{"formula": "bare InP(110)", "case": "surface P atom (bonded to 3 In, and to C of the adsorbate; 0.2 Å below the adsorbate-free surface's top heavy atom) beside intact adsorbed hexafluoroacetylacetone (enol), coverage 0.68 per nm²", "xc": "HSE06 ΔSCF on r²SCAN+rVV10 geometries", "remark": "its lab check passed, but had no case like this", "core-level P 2p3/2 binding energy (from the vacuum level of the adsorbate-free surface, calibrated to one measured line) [eV]": 134.22, "core-level P 2p3/2 binding-energy shift (relative to the substrate's own line) [eV]": 0.88}